RuIr<sub>3</sub> intermetallic (space group P4/mmm, #123) was studied in HSE06, where its density of states N(E) averaged over approximately E<sub>F</sub> ± 0.4 eV equals 0.703 states/eV per atom.
Within r²SCAN, VCoPtPd intermetallic (space group I-4m2, #119) (remark: doubtful) is found to have a density of states N(E) averaged over approximately E<sub>F</sub> ± 0.4 eV of 0.671 states/eV per atom, an electron spin polarization in an energy window around E<sub>F</sub> of -54.32 % and a maximum local spin moment of 1.879 Bohr magnetons.
Within AM05, the neutral point defect Nb<sub>Zn</sub> in NbPd<sub>6</sub>Zn intermetallic (space group P4/mmm, #123) (32 atoms/cell) is found to have a density of states N(E) averaged over approximately E<sub>F</sub> ± 0.4 eV of 0.340 states/eV per atom.
Ni2Fe2Co2Pd (space group Pm) was studied in HSE06, where its density of states N(E) averaged over approximately E<sub>F</sub> ± 0.4 eV equals 0.358 states/eV per atom, its electron spin polarization in an energy window around E<sub>F</sub> equals -39.52 % and its maximum local spin moment equals 3.250 Bohr magnetons.
Within GGA-PBEsol, the neutral point defect V<sub>Fe</sub> (site 4 of 4) in Fe<sub>4</sub>Co<sub>5</sub>Ni<sub>7</sub> intermetallic (space group P2/m, #10) (32 atoms/cell) is found to have a density of states N(E) averaged over approximately E<sub>F</sub> ± 0.4 eV of 1.007 states/eV per atom, an electron spin polarization in an energy window around E<sub>F</sub> of -48.17 %, a total magnetic moment per cell of 43.49 Bohr magnetons and a maximum local spin moment of 2.748 Bohr magnetons.
Within r²SCAN, Ti<sub>2</sub>CuNiAl<sub>10</sub> intermetallic (space group Pm, #6) is found to have a density of states N(E) averaged over approximately E<sub>F</sub> ± 0.4 eV of 0.556 states/eV per atom.
Within r²SCAN, the neutral point defect V<sub>Cu</sub> in TiCuAl intermetallic (space group I4mm, #107) (27 atoms/cell) is found to have a density of states N(E) averaged over approximately E<sub>F</sub> ± 0.4 eV of 0.702 states/eV per atom.
The point defect Li<sub>Al</sub> in aluminum boride (AlB<sub>2</sub>) (space group P6/mmm, #191) (1 of 24 replaced) was studied in HSE06, where its density of states N(E) averaged over approximately E<sub>F</sub> ± 0.4 eV equals 0.098 states/eV per atom.